First-principles data

| compound | space group | case | method | remark | result | measured |
|---|---|---|---|---|---|---|
| monoclinic Mg3SnSTe3 | Cm, No. 8 | - | PBEsol | - | median photon energy of the optical transitions 3.238 eV | - |
| monoclinic BiO2(001) | C2/c, No. 15 | thickness t = 11.9 Å | r2SCAN+D3(BJ) | - | calculated band gap 0.00 eV | bulk BiO2 (monoclinic, C2/c): optical gap 2.0 eV (powder, UV-Vis diffuse reflectance) |
| orthorhombic SrCaNH | Imma, No. 74 | - | vdW-DF3-opt2 | - | calculated band gap 1.37 eV | - |
| BaSrLa2Cu2S6 | Amm2 | - | PET-OMat-S+D3(BJ) (machine-learned potential) | - | bulk elastic modulus 52 GPa | - |
| orthorhombic FeCoNi4 | Pmm2, No. 25 | neutral hydrogen interstitial, supercell size: 36 atoms, reference: pure elements | PBEsol | - | defect formation enthalpy ΔHf -0.03 eV | - |
| tetragonal Mg2ZrPt3 | P4/mmm, No. 123 | - | revTPSS | - | N(E) within ~0.4 eV of EF 0.490 states/eV per atom | - |
| cubic Nb6VAl | Pm-3, No. 200 | molybdenum at the vanadium position, site fraction 1/4 | HSE06 | - | N(E) within ~0.4 eV of EF 0.757 states/eV per atom | - |
| EuPtGe | P213 | (001) surface, 6.5 Å film | PBEsol | doubtful: the cells may differ in a second way, such as a distortion that only some of them made, so their differences needn't come from the stated change | surface energy per unit area 1.23 J m-2 | - |
| rhombohedral BiGaSnTe | R3m, No. 160 | - | OFR2 | - | N(E) within ~0.2 eV of EF 0.076 states/eV per atom | - |
| tetragonal Ba2Ca2SbBiS | I4mm, No. 107 | - | PBEsol | without LO-TO splitting | highest phonon wavenumber at q = 0 (without LO–TO splitting) 382 cm-1 | - |
| tetragonal CaCu2Zn2 | I4/mmm, No. 139 | - | HSE06 | - | N(E) within ~0.4 eV of EF 0.369 states/eV per atom | - |
| LaGeI | P-3m1 | neutral Ge interstitial, 24-atom cell | HSE06+D3(BJ) | - | N(E) within ~0.4 eV of EF 0.196 states/eV per atom | - |
| Nb5Si3 | P63/mcm | Pt substituting for Si, 1 in 12 | HSE06 | - | N(E) within ~0.4 eV of EF 0.500 states/eV per atom | - |
| cubic WCr(110) | Pm-3m, No. 221 | thickness t = 10.6 Å | HSE12 | - | calculated band gap 0.00 eV | - |
| tetragonal HfTiCu | P4/nmm, No. 129 | - | PBEsol | - | N(E) within ~0.2 eV of EF 0.594 states/eV per atom | - |
| orthorhombic Ca3RhCu(001) | Pmmn, No. 59 | thickness t = 6.5 Å | GAM | doubtful | N(E) within ~0.2 eV of EF 0.569 states/eV per atom | - |